{"compound": "rock salt BaTe", "space_group": "Fm-3m, No. 225", "system": "lanthanum substitutional on barium", "method": "HSE06 hybrid DFT", "(0/1+) donor level above the valence band [eV]": 2.26, "(0/1+) donor level below the conduction band [eV]": 0.04}
{"compound": "Mg2Ga2SeS4", "space_group": "P-3m1, No. 164", "system": "hydrogen in an interstitial position", "method": "HSE06 hybrid DFT", "(1-/1+) transition level above the valence band [eV]": 1.01, "(1-/1+) transition level below the conduction band [eV]": 0.33}
{"compound": "K2AgAs3Se6", "space_group": "P21/c, No. 14", "system": "arsenic on the silver site", "method": "r2SCAN+rVV10 with HSE06 band edges", "remark": "further charges may be stable", "(0/2+) transition level above the valence band [eV]": 0.66, "(0/2+) transition level below the conduction band [eV]": 1.48}
{"compound": "fluorite CaF2", "system": "complex formed by a sodium substitutional on calcium and an oxygen substitutional on fluorine", "method": "HSE06 hybrid DFT", "remark": "the host may rearrange around Na_Ca–O_F(+1)", "(1+/2+) double donor level above the valence band [eV]": 0.78, "(1+/2+) double donor level below the conduction band [eV]": 8.68}